Computed values

At the r2SCAN molecular dynamics level, one impact of a neutral 50 eV Kr atom on clean Si(100) surface with the p(2×2) buckled-dimer reconstruction (incident at 90° to the surface plane, undeflected path 1.79 and 0.84 Å from Si atoms at the top and 1.4 Å below it, respectively, target temperature 0 K, depth increasing inward from the highest host atom) (remark: one trajectory, not a mean) shows an Ek(slab) after 38.1 fs of 6.65 eV, an Ek(slab) after 39.6 fs of 8.47 eV, an Ek(slab) after 116.7 fs of 16.30 eV, an Ek(slab) after 314.7 fs of 11.72 eV, an Ek(slab) after 524.7 fs of 8.34 eV and an Ek(slab) after 704.7 fs of 9.61 eV.